Simulation summary

r²SCAN+rVV10 predicts that a free-standing (011) film of 8 cation layers cut from polar orthorhombic (Pca21) Hf0.5Zr0.5O2 (polar axis c, Hf and Zr in alternate planes, with 1 × (F⁻ added on the positive face and O replaced by F on the negative face) per 37 Å² cell) (remark: not checked against measurements; the bare film is only metastable) has an E(modified film + released H<sub>2</sub>O) − E(bare film + consumed HF), per pair of charges added to the faces of -3.985 eV and an ionization energy shift with respect to the bare film (referenced to the bulk band edge, average of both faces) of 1.36 eV.